First-principles data

1. pristine Pt(111), surface Pt atom (bonded to H and 9 Pt; 0.1 Å above the adsorbate-free surface's top heavy atom; one of 3 alike) beside the adsorbed product of the step NH3 → NH2* + H* (NH3 dissociates at a bond to H), θ = 0.94 nm⁻²: RPBE ΔSCF on r2SCAN+rVV10 geometries (remark: the program warned about the relaxation's electronic state; the product may have lower forms) binding energy of the Pt 4f7/2 photoemission line (zero at the Fermi level, calibrated using one measured line) 70.85 eV, Pt 4f7/2 chemical shift referenced to the substrate's own Pt 4f7/2 line -0.22 eV